Computed values

platinous sulfide (P42/m, tetragonal), Co incorporated on the Pt sublattice (site 3 of 3), 6.25% Co substitution by GGA-PBEsol -> net spin magnetisation per cell 1 Bohr magnetons, largest atomic spin magnetic moment 0.899 Bohr magnetons
In10Sn4Bi (I4/m, tetragonal), (100) surface, 11.2 Å thick film by optB88-vdW (remark: doubtful) -> density of electronic states g(E) within roughly 0.2 eV on either side of the Fermi level 0.364 states/eV per atom